Computed values

When La2 Se4 Sn1 in I-42d, #122 (element: Sn) is calculated with PBEsol, harmonic, the lowest Γ-point optical phonon frequency (PBEsol, negative if imaginary) is 22 cm-1, the PBEsol maximum zone-center phonon frequency without the nonanalytic term is 169 cm-1, the lowest phonon frequency at cell-doubling q-points (PBEsol, negative if imaginary) is 28 cm-1, the most negative imaginary-mode wavenumber calculated with the PBEsol functional (0 if none) is 0 cm-1, the maximum lattice vibrational frequency at the PBEsol level is 195 cm-1 and the average phonon frequency (PBEsol) is 107 cm-1.
When NdPd2Ag5 in I4/mmm is calculated with PBEsol, harmonic, the lowest Γ-point optical phonon frequency (PBEsol, negative if imaginary) is 41 cm-1, the PBEsol maximum zone-center phonon frequency without the nonanalytic term is 176 cm-1, the lowest phonon frequency at cell-doubling q-points (PBEsol, negative if imaginary) is 22 cm-1, the most negative imaginary-mode wavenumber calculated with the PBEsol functional (0 if none) is 0 cm-1, the maximum lattice vibrational frequency at the PBEsol level is 184 cm-1 and the average phonon frequency (PBEsol) is 115 cm-1.